r2SCAN predicts that Hf substituting for Cu (site 1 of 2) in kesterite Cu2ZnSnSe4 in I-4 (1 in 10) has a cell parameter a of 5.744 Å, a lattice constant c of 11.60 Å, an average distance from the impurity site to the 4 nearest atoms of 2.528 Å and a change in cell volume per atom of 3.585 %.